r²SCAN gives the (Sn(Hf)–V(O)) defect complex in monoclinic HfO2 (P2_1/c, no. 14) (+2 charge state, on the oxygen site with 3 hafnium neighbors between 2.04 and 2.14 Å) (remark: such values missed their lab check) an initial-state O 1s core-level binding energy shift relative to the pristine crystal for an atom 1.8 Å from the defect center of 1.10 eV, an initial-state O 1s core-level binding energy shift relative to the pristine crystal for an atom 2.0 Å from the defect center of 0.82 eV, an initial-state O 1s core-level binding energy shift relative to the pristine crystal for an atom 2.1 Å from the defect center of 0.77 eV, an initial-state O 1s core-level binding energy shift relative to the pristine crystal for an atom 2.5 Å from the defect center of 0.38 eV, an initial-state O 1s core-level binding energy shift relative to the pristine crystal for an atom 2.7 Å from the defect center of 0.64 eV and an initial-state O 1s core-level binding energy shift relative to the pristine crystal for an atom 3.1 Å from the defect center of 0.42 eV.